| compound | symmetry | functional | E_f [eV/atom] |
|---|---|---|---|
| Ba2BiCa2Cu4Sb3 | Cm | PBEsol | -0.7 |